Sm3TaO7 (space group Ama2)
functional: DFT-r2SCAN
remark: 4f moments left out
magnetic moment: 0.00 μ_B/atom

Lu₅Pt₃ intermetallic (space group P6₃/mcm)
functional: DFT-r2SCAN
magnetic moment: 0.00 μ_B/atom

Tl5BiO4 (space group P2/m)
functional: optB86b-vdW
magnetic moment: 0.00 μ_B/atom

ISSb (space group F4̄3m)
functional: r2SCAN+rVV10
magnetic moment: 0.00 μ_B/atom

BeF6 (space group I4/mmm)
functional: DFT-r2SCAN
magnetic moment: 0.00 μ_B/atom

Tl3PO4 (space group P63)
functional: r2SCAN+rVV10
magnetic moment: 0.00 μ_B/atom

ytterbium aluminum silicide (YbAlSi) (space group Cmcm)
functional: DFT-r2SCAN
magnetic moment: 0.00 μ_B/atom

YHgPb intermetallic (space group I4/mmm)
functional: DFT-r2SCAN
magnetic moment: 0.00 μ_B/atom

niobium arsenide (NbAs₂) (space group C2/m)
functional: r2SCAN+rVV10
magnetic moment: 0.00 μ_B/atom

gold aluminum sulfide (AuAlS₂) (space group R3̄m)
functional: vdW-DF-cx
magnetic moment: 0.00 μ_B/atom

TaOI2 (space group C2/m)
functional: r2SCAN+D4
magnetic moment: 0.00 μ_B/atom

Ba₄Pt intermetallic (space group Im3̄m)
functional: DFT-r2SCAN
magnetic moment: 0.00 μ_B/atom

Br₂Hg₃In₂Te₅ (space group Imm2)
functional: r2SCAN+rVV10
magnetic moment: 0.00 μ_B/atom

sodium bismuth titanium oxide (NaBiTi₂O₆) (space group R3)
functional: r2SCAN+rVV10
magnetic moment: 0.00 μ_B/atom

CsNa₂PS₄ (space group I4̄2m)
functional: DFT-r2SCAN
magnetic moment: 0.00 μ_B/atom

Hf₂Ti₂Cu intermetallic (space group I4/mmm)
functional: r2SCAN+rVV10
magnetic moment: 0.00 μ_B/atom

barium yttrium gold telluride (BaYAuTe₃) (space group Cmcm)
functional: DFT-r2SCAN
magnetic moment: 0.00 μ_B/atom

zinc-blende CdTe (space group F4̄3m)
functional: r2SCAN+rVV10
magnetic moment: 0.00 μ_B/atom

lithium silver silicide (Li₂AgSi) (space group F4̄3m)
functional: DFT-r2SCAN
magnetic moment: 0.00 μ_B/atom

Br₂I₄W (space group C2/m)
functional: HSE06+D3
magnetic moment: 0.00 μ_B/atom

thorium gallium boride (ThGa₂B₂) (space group I4/mmm)
functional: DFT-r2SCAN
magnetic moment: 0.00 μ_B/atom

ICl3 (space group P-1)
functional: r2SCAN+D4
magnetic moment: 0.00 μ_B/atom

HfNbMo₄ intermetallic (space group F4̄3m)
functional: DFT-r2SCAN
magnetic moment: 0.00 μ_B/atom

scandium nickel carbide (ScNiC) (space group P4₂/mmc)
functional: r2SCAN+rVV10
magnetic moment: 0.00 μ_B/atom

Cd3AsSeCl (space group Cm)
functional: DFT-r2SCAN
magnetic moment: 0.00 μ_B/atom

ScOI (space group P4/nmm)
functional: r2SCAN+rVV10
magnetic moment: 0.00 μ_B/atom

shandite-type Ni₃S₂Sn₂
functional: DFT-r2SCAN
magnetic moment: 0.00 μ_B/atom

NaAl2 (space group Imma)
functional: DFT-r2SCAN
magnetic moment: 0.00 μ_B/atom

Sc₃H₂CO (space group R3m)
functional: DFT-PBE
magnetic moment: 0.00 μ_B/atom

LuN (space group Fm-3m)
functional: DFT-r2SCAN
magnetic moment: 0.00 μ_B/atom

HISSn (space group C2/m)
functional: optB86b-vdW
magnetic moment: 0.00 μ_B/atom

lithium molybdenum oxide (LiMoO₃) (space group R3c)
functional: DFT-PBEsol
magnetic moment: 0.00 μ_B/atom